Zn2VN3 in Cmc2_1; r2SCAN, with the LDA for the positron; perfect-crystal positron annihilation lifetime: 152 ps